amorphous LaAlO3, reaction Al-O + CH3OH → Al-OCH3 + H-O of one molecule with one Al-O bond, at one 1.78 Å bond picked for a low transition state and for a low product, with the attacked Al bonded to 4 O, and the leaving O to 3 Al and 1 La at angles of 91°, 92° and 175° to the bond, in the product by r2SCAN+rVV10 (remark: a learned potential made the glass; other bonds change too; the attacked bond doesn't fully break) => Al(attacked)–O(leaving) distance 1.94 Å, Al–O_mol distance at the attacked Al 1.88 Å, separation between the incoming molecule's O and the transferred H 2.33 Å, internuclear distance r from the migrating H to the leaving-group O 1.00 Å
amorphous-phase HfAl2O5, reaction Al-O + HCl → Al-Cl + H-O of one molecule with one Al-O bond, at one 1.8 Å bond picked as typical, with the attacked Al bonded to 5 O, and the leaving O to 2 Al and 1 Hf at angles of 101° and 103° to the bond, in the product by r2SCAN+rVV10 (remark: a learned potential made the glass; other bonds change too; the molecule falls apart with no barrier; the attacked bond doesn't fully break) => Al(attacked)–O(leaving) distance 2.02 Å, Al–Cl_mol distance at the attacked Al 2.41 Å, separation between the incoming molecule's Cl and the transferred H 2.29 Å, internuclear distance r from the migrating H to the leaving-group O 0.98 Å